Formula  Space group  Functional  Mean distance from the Si site to its 6 nearest neighbours [Å]
Si5Se5S  Cm  DFT-PBEsol  2.614
SiBiTe$_{3}$  P2$_{1}$/m  r2SCAN+rVV10  2.941
Ti$_{2}$SiMoC$_{4}$  C2/m  DFT-r2SCAN  2.061
NiSi (nickel monosilicide)  C2/m  DFT-r2SCAN  2.361
Mg$_{2}$SiGeO$_{6}$  C2/m  DFT-HSE06  1.810